DFT (r2SCAN) gives MoCaSrBaO6 in F-43m, no. 216 a D_calc of 5.267 g/cc, an avg. NN distance rNN of 2.154 Å, a unit cell dimension a of 8.322 Å and a mean Ca-site bond distance (CN = 6) of 2.247 Å.